DFT results

Calculations on F substituting for O (4-fold site) in M'-YTaO4 (P2/c) (1 in 16) with WC yield a net spin moment of the cell of 1 μB and a largest spin moment on one atom of 0.542 μB.